We ran r2SCAN shifted to the HSE06 gap on Pr₂O₂(CN₂) [P-3m1, trigonal] and found that its refractive index in the long-wavelength limit is 1.97, its ε_∞ is 3.87, its refractive index n (λ = 589 nm) is 2.01, its long-wavelength birefringence is 0.291, its optical anisotropy Δn (589 nm) is 0.320 and its V_d is 34.

We ran DFT (r2SCAN) on Mn₂CrGa [P4/mmm, tetragonal] and found that its N_3d(E_F) of Mn in states/(eV·Mn atom) is 0.31, its N_3d(E_F) of Cr in states/(eV·Cr atom) is 0.57, its N_4s(E_F) of Ga in states/(eV·Ga atom) is 0.082 and its N_4p(E_F) of Ga in states/(eV·Ga atom) is 0.24.

When Pd₆Sb₂As [P-62m, hexagonal] is calculated with DFT (r2SCAN), the N_4d(E_F) of Pd in states/(eV·Pd atom) is 0.44, the N_5s(E_F) of Sb in states/(eV·Sb atom) is 0.18, the N_5p(E_F) of Sb in states/(eV·Sb atom) is 0.60, the N_4s(E_F) of As in states/(eV·As atom) is 0.14 and the N_4p(E_F) of As in states/(eV·As atom) is 0.73.

When Ta3Ru [P4/mmm] is calculated with DFT (r2SCAN), the reflectance at 450 nm is 52 %, the reflectance at 550 nm is 54 %, the reflectance at 633 nm is 57 % and the reflectance at 650 nm is 58 %.